Task: estimate the SevenNet-0 (machine-learned potential) result for BaHgAsF in P4/nmm.
Answer: V/N 25 A^3/atom